DFT results

ReTiV₂S₈ (Pmm2, #25) / HISS / calculated band gap Eg: 0.00 eV